Simulation summary

## hydrogenated amorphous carbon (a-C:H) with 36% H (modelled as C96H54), one H2O molecule
rev-vdW-DF2 on r²SCAN+rVV10 geometries results
remark: not checked against measurements; the glass is a bond-switching model; for the intact gas, which may also react with the glass
median lowest-site insertion energy E$_{ins}$ (5 cells, free-gas reference, negative = bound): -0.46 eV

## organosilicate glass (SiCOH) with CH2 as a quarter of its bridges (modelled as Si32C16O48H32), one NH3 molecule
r²SCAN on r²SCAN+rVV10 geometries results
remark: not checked against measurements; the glass is a bond-switching model
median lowest-site insertion energy E$_{ins}$ (5 cells, free-gas reference, negative = bound): -0.29 eV

## amorphous hydrogenated silicon carbonitride (a-SiCN:H) containing 21 at.% hydrogen (Si$_{46}$N$_{32}$C$_{26}$H$_{28}$ model), one N2 molecule
r²SCAN+rVV10 results
remark: not checked against measurements; the glass is a bond-switching model; for the intact gas, which may also react with the glass; in some cells counted from a lower form of the glass
median lowest-site insertion energy E$_{ins}$ (5 cells, free-gas reference, negative = bound): -0.25 eV
ZPE-corrected solution energy at the most stable site (relative to the free gas, negative if bound, median of 5 cells): -0.22 eV

## a-SiO$_2$ after densification, one Xe atom
PBE0-D3(BJ) on r²SCAN+rVV10 geometries results
remark: not checked against measurements; the glass is a bond-switching model
median lowest-site insertion energy E$_{ins}$ (5 cells, free-gas reference, negative = bound): 0.67 eV

## amorphous SiOCN containing 11 atomic percent hydrogen (modeled as Si$_{40}$O$_{40}$N$_{18}$C$_{10}$H$_{14}$), one HF molecule
rev-vdW-DF2 on r²SCAN+rVV10 geometries results
remark: not checked against measurements; the glass is a bond-switching model; for the intact gas, which may also react with the glass
median lowest-site insertion energy E$_{ins}$ (5 cells, free-gas reference, negative = bound): -0.69 eV

## non-crystalline Al$_2$O$_3$, one H2O molecule
r²SCAN on r²SCAN+rVV10 geometries results
remark: not checked against measurements; a learned potential made the glass; for the intact gas, which may also react with the glass
median lowest-site insertion energy E$_{ins}$ (5 cells, free-gas reference, negative = bound): -0.63 eV

## hydrogen-free silicon oxycarbide glass with 9 atomic percent carbon (simulated as Si$_{42}$C$_{10}$O$_{64}$), one CO molecule
PBE0-D3(BJ) on r²SCAN+rVV10 geometries results
remark: not checked against measurements; the glass is a bond-switching model; for the intact gas, which may also react with the glass
median lowest-site insertion energy E$_{ins}$ (5 cells, free-gas reference, negative = bound): -0.35 eV

## amorphous SiO$_2$ network averaging 1/6 OH group per Si atom (model stoichiometry Si$_{36}$O$_{75}$H$_6$), one He atom
r²SCAN on r²SCAN+rVV10 geometries results
remark: not checked against measurements; the glass is a bond-switching model
median lowest-site insertion energy E$_{ins}$ (5 cells, free-gas reference, negative = bound): 0.00 eV

## amorphous carbon-doped silicon oxide (SiCOH) with a methyl/Si molar ratio of unity (represented by Si$_{22}$C$_{22}$O$_{33}$H$_{66}$), one HF molecule
PBE0-D3(BJ) on r²SCAN+rVV10 geometries results
remark: not checked against measurements; the glass is a bond-switching model
median lowest-site insertion energy E$_{ins}$ (5 cells, free-gas reference, negative = bound): -0.48 eV

## hydrogenated amorphous silicon (a-Si:H) containing 10% hydrogen (H$_{12}$Si$_{108}$ supercell), one NH3 molecule
r²SCAN on r²SCAN+rVV10 geometries results
remark: not checked against measurements; a learned potential made the glass; in some cells counted from a lower form of the glass
median lowest-site insertion energy E$_{ins}$ (5 cells, free-gas reference, negative = bound): -0.97 eV

## phosphosilicate glass with one P to eight Si (modelled as Si32P4O74), one HF molecule
PBE0-D3(BJ) on r²SCAN+rVV10 geometries results
remark: not checked against measurements; the glass is a bond-switching model
median lowest-site insertion energy E$_{ins}$ (5 cells, free-gas reference, negative = bound): -0.66 eV

## amorphous GeS2, one H2 molecule
PBE0-D3(BJ) on r²SCAN+rVV10 geometries results
remark: not checked against measurements; a learned potential made the glass
median lowest-site insertion energy E$_{ins}$ (5 cells, free-gas reference, negative = bound): -0.14 eV

## porous organosilicate glass (SiCOH) with a CH3:Si ratio of 2:3 (Si$_{27}$C$_{18}$O$_{45}$H$_{54}$ model), one H2 molecule
PBE0-D3(BJ) on r²SCAN+rVV10 geometries results
remark: not checked against measurements; the glass is a bond-switching model
median lowest-site insertion energy E$_{ins}$ (5 cells, free-gas reference, negative = bound): -0.12 eV

## methyl-terminated OSG (SiCOH) with Me/Si ≈ 0.33 (Si$_{30}$C$_{10}$O$_{55}$H$_{30}$ cell), one triplet O2 molecule
PBE0-D3(BJ) on r²SCAN+rVV10 geometries results
remark: not checked against measurements; the glass is a bond-switching model; the search can miss sites where the gas takes an electron or reacts
median lowest-site insertion energy E$_{ins}$ (5 cells, free-gas reference, negative = bound): -0.19 eV

## sp²-hybridized amorphous BN, one H2 molecule
r²SCAN+rVV10 results
remark: not checked against measurements; the glass is a bond-switching model; for the intact gas, which may also react with the glass
median lowest-site insertion energy E$_{ins}$ (5 cells, free-gas reference, negative = bound): -0.16 eV
ZPE-corrected solution energy at the most stable site (relative to the free gas, negative if bound, median of 5 cells): -0.11 eV

## BPSG oxide with atomic ratios B/Si = 3/14 and P/Si = 2/14 (simulation cell Si$_{28}$B$_6$P$_4$O$_{75}$), one HCl molecule
PBE0-D3(BJ) on r²SCAN+rVV10 geometries results
remark: not checked against measurements; the glass is a bond-switching model; for the intact gas, which may also react with the glass
median lowest-site insertion energy E$_{ins}$ (5 cells, free-gas reference, negative = bound): -0.51 eV

## non-crystalline HfSiO$_4$, one triplet O2 molecule
rev-vdW-DF2 on r²SCAN+rVV10 geometries results
remark: not checked against measurements; a learned potential made the glass; the search can miss sites where the gas takes an electron or reacts
median lowest-site insertion energy E$_{ins}$ (5 cells, free-gas reference, negative = bound): -0.26 eV

## non-crystalline HfO$_2$, one H2 molecule
rev-vdW-DF2 on r²SCAN+rVV10 geometries results
remark: not checked against measurements; a learned potential made the glass; for the intact gas, which may also react with the glass
median lowest-site insertion energy E$_{ins}$ (5 cells, free-gas reference, negative = bound): 0.32 eV

## amorphous SiBCN containing 8 atomic percent hydrogen (modeled as Si$_{28}$B$_{24}$N$_{54}$C$_8$H$_{10}$), one CO2 molecule
rev-vdW-DF2 on r²SCAN+rVV10 geometries results
remark: not checked against measurements; the glass is a bond-switching model; for the intact gas, which may also react with the glass
median lowest-site insertion energy E$_{ins}$ (5 cells, free-gas reference, negative = bound): -0.49 eV

## non-crystalline Ta$_2$O$_5$, one H2O molecule
PBE0-D3(BJ) on r²SCAN+rVV10 geometries results
remark: not checked against measurements; a learned potential made the glass; for the intact gas, which may also react with the glass
median lowest-site insertion energy E$_{ins}$ (5 cells, free-gas reference, negative = bound): -0.90 eV

## hydrogenated amorphous silicon carbide (a-SiC:H, 42 at.% H, Si$_{40}$C$_{44}$H$_{60}$ cell), one NO molecule
rev-vdW-DF2 on r²SCAN+rVV10 geometries results
remark: not checked against measurements; the glass is a bond-switching model; the search can miss sites where the gas takes an electron or reacts
median lowest-site insertion energy E$_{ins}$ (5 cells, free-gas reference, negative = bound): -0.23 eV

## silicon-rich amorphous SiN:H containing 13 at.% hydrogen (modeled as Si$_{52}$N$_{56}$H$_{16}$), one H2O molecule
r²SCAN on r²SCAN+rVV10 geometries results
remark: not checked against measurements; the glass is a bond-switching model; for the intact gas, which may also react with the glass
median lowest-site insertion energy E$_{ins}$ (5 cells, free-gas reference, negative = bound): -0.39 eV

## amorphous La2O3, one H2O molecule
rev-vdW-DF2 on r²SCAN+rVV10 geometries results
remark: not checked against measurements; a learned potential made the glass; for the intact gas, which may also react with the glass; in some cells a structure isn't fully relaxed, or the energy may include a settling of the glass
median lowest-site insertion energy E$_{ins}$ (4 cells, free-gas reference, negative = bound): -0.97 eV

## FSG dielectric (SiOF) with [F] = 7 at.% (Si$_{36}$F$_8$O$_{68}$), one triplet O2 molecule
r²SCAN on r²SCAN+rVV10 geometries results
remark: not checked against measurements; the glass is a bond-switching model; the search can miss sites where the gas takes an electron or reacts
median lowest-site insertion energy E$_{ins}$ (5 cells, free-gas reference, negative = bound): -0.10 eV

## amorphous TiO2, one Ne atom
rev-vdW-DF2 on r²SCAN+rVV10 geometries results
remark: not checked against measurements; a learned potential made the glass
median lowest-site insertion energy E$_{ins}$ (5 cells, free-gas reference, negative = bound): 0.34 eV

## a-SiN:H ([H] = 20 at.%, cell composition Si$_{44}$N$_{62}$H$_{26}$), one NO molecule
rev-vdW-DF2 on r²SCAN+rVV10 geometries results
remark: not checked against measurements; the glass is a bond-switching model; the search can miss sites where the gas takes an electron or reacts; in some cells a lower site may be missing
median lowest-site insertion energy E$_{ins}$ (5 cells, free-gas reference, negative = bound): -0.09 eV

## non-crystalline Si$_4$O$_5$N$_2$, one NO molecule
PBE0-D3(BJ) on r²SCAN+rVV10 geometries results
remark: not checked against measurements; a learned potential made the glass; the search can miss sites where the gas takes an electron or reacts; in some cells a structure isn't fully relaxed
median lowest-site insertion energy E$_{ins}$ (5 cells, free-gas reference, negative = bound): -0.21 eV

## non-crystalline InGaZnO$_4$, one H2O molecule
PBE0-D3(BJ) on r²SCAN+rVV10 geometries results
remark: not checked against measurements; a learned potential made the glass; for the intact gas, which may also react with the glass
median lowest-site insertion energy E$_{ins}$ (5 cells, free-gas reference, negative = bound): -0.73 eV

## amorphous ZrO2, one He atom
PBE0-D3(BJ) on r²SCAN+rVV10 geometries results
remark: not checked against measurements; a learned potential made the glass
median lowest-site insertion energy E$_{ins}$ (5 cells, free-gas reference, negative = bound): 0.18 eV

## non-crystalline Si$_2$N$_2$O, one Ar atom
r²SCAN on r²SCAN+rVV10 geometries results
remark: not checked against measurements; a learned potential made the glass; in some cells counted from a lower form of the glass
median lowest-site insertion energy E$_{ins}$ (5 cells, free-gas reference, negative = bound): 0.57 eV

## amorphous Si3N4, one Ne atom
r²SCAN+rVV10 results
remark: not checked against measurements; a learned potential made the glass
median lowest-site insertion energy E$_{ins}$ (5 cells, free-gas reference, negative = bound): 0.13 eV
ZPE-corrected solution energy at the most stable site (relative to the free gas, negative if bound, median of 5 cells): 0.16 eV

## non-crystalline Al$_3$O$_3$N, one H2O molecule
r²SCAN on r²SCAN+rVV10 geometries results
remark: not checked against measurements; a learned potential made the glass; for the intact gas, which may also react with the glass
median lowest-site insertion energy E$_{ins}$ (5 cells, free-gas reference, negative = bound): 0.04 eV